First-principles data

ZrTiSbAs (P-6m2) by r2SCAN meta-GGA → elastic constant C$_{11}$ 170 GPa, elastic constant C$_{12}$ 73.0 GPa, elastic constant C$_{13}$ 86.7 GPa, elastic constant C$_{33}$ 182 GPa, elastic constant C$_{44}$ 106 GPa
monoclinic Ba$_2$CrO$_4$ (P2$_1$/c) by r2SCAN+U → elastic constant C$_{44}$ 32.8 GPa, elastic constant C$_{55}$ 22.7 GPa, elastic constant C$_{66}$ 35.7 GPa, elastic constant C$_{15}$ -19.0 GPa, elastic constant C$_{25}$ -5.2 GPa, elastic constant C$_{35}$ 0.0 GPa
orthorhombic Nd$_3$O$_7$Sb (Cmcm) by r2SCAN meta-GGA → elastic constant C$_{44}$ 101 GPa, elastic constant C$_{55}$ 81.5 GPa, elastic constant C$_{66}$ 78.9 GPa
triclinic B$_6$Cu$_9$O$_{22}$Ti$_2$ (P$\bar{1}$) by r2SCAN meta-GGA → elastic constant C$_{44}$ 77.5 GPa, elastic constant C$_{55}$ 58.3 GPa, elastic constant C$_{66}$ 30.2 GPa, elastic constant C$_{14}$ -2.3 GPa, elastic constant C$_{15}$ 37.0 GPa, elastic constant C$_{16}$ 5.9 GPa